Calculated properties

LiAg3Ru2O6 (lithium silver ruthenium oxide) in C2/m, monoclinic, (0 1 0) surface plane, slab thickness = 4.4 Å by r²SCAN+rVV10 → EA 5.62 eV
LiTl2TiCl6 (lithium thallium titanium chloride), slab cut parallel to the (10-10) plane, ca. 12 Å thick, in the ordered crystal's own setting by r2SCAN → EA 3.96 eV
OsBiSe (osmium bismuth selenide) in P2_1/c, monoclinic, (0 1 0) surface plane, slab thickness = 12.8 Å by PBEsol → EA 4.44 eV
CsSnS3 (cesium tin sulfide) in P-1, triclinic, (1 1 0) surface plane, slab thickness = 10.8 Å by HSE06 → EA 2.80 eV
Pb5Sn2Se7 in C2/m, (010) surface, 13.4 Å film by LDA → EA 4.05 eV
CaBi2O4 (calcium bismuth oxide) in Fdd2, orthorhombic, (0 1 0) surface plane, slab thickness = 8.9 Å by r2SCAN → EA 2.42 eV
BBiO3 in P2_1/c, monoclinic, (0 0 1) surface plane, slab thickness = 7.9 Å by PBEsol → EA 2.56 eV
YAgSe2 (yttrium silver selenide) in P2_12_12_1, orthorhombic, (0 0 1) surface plane, slab thickness = 13.6 Å by EV93 → EA 3.94 eV
Cd3Hg2STe4 in R3m, rhombohedral, (11-20) surface plane, slab thickness = 6.8 Å by EV93 → EA 3.49 eV
FH3K4 in I4/mmm, tetragonal, (1 0 0) surface plane, slab thickness = 5.5 Å by HSE06 → EA 0.58 eV
fergusonite LuNbO4 in C2/c, (010) surface, 5.4 Å film by HISS+SOC → EA 2.46 eV
CsBr2 in I4/mmm, (110) surface, 13.8 Å film by HISS+SOC → EA 3.02 eV
K2HgTe2 (potassium mercury telluride) in C2/m, monoclinic, (0 1 0) surface plane, slab thickness = 10.6 Å by HISS → EA 2.52 eV
LiFeAl2O6 (lithium iron aluminum oxide) in C2/m, monoclinic, (0 1 0) surface plane, slab thickness = 12.6 Å by HSE06 (remark: not the ground state) → EA 4.68 eV
As2Cs2In2O in C2/m, monoclinic, (0 1 0) surface plane, slab thickness = 10.8 Å by r²SCAN+rVV10+SOC → EA 2.80 eV
monoclinic GeO2, (0 0 1) surface plane, slab thickness = 9.6 Å by HISS → EA 4.49 eV
WTiO4 in P21212, (100) surface, 9.3 Å film by r2SCAN → EA 5.15 eV
ZnWO4 (zinc tungsten oxide) in P2_1/c, monoclinic, (0 1 0) surface plane, slab thickness = 9.3 Å by GAM → EA 4.27 eV
Cs2CeCl6 (cesium cerium chloride) in Fm-3m, cubic, (1 1 1) surface plane, slab thickness = 12.2 Å by HISS → EA 4.51 eV
PtS2, sheet by PBEsol → EA 4.60 eV
Ag2Se (silver selenide) in Pnma, orthorhombic, (1 0 0) surface plane, slab thickness = 10.5 Å by r2SCAN (remark: doubtful: the cells may differ in a second way, such as a distortion that only some of them made, so their differences needn't come from the stated change) → EA 4.77 eV
WMoSSe3, In substituting for W in a sheet, 1 in 6 by r2SCAN (remark: doubtful) → EA 5.17 eV
AlCOY in R-3m, rhombohedral, (11-20) surface plane, slab thickness = 5.2 Å by HSEsol → EA 2.63 eV
Ruddlesden-Popper Sr2TiO4 in I4/mmm, (100) surface, 9.7 Å film by r²SCAN+SOC → EA 1.94 eV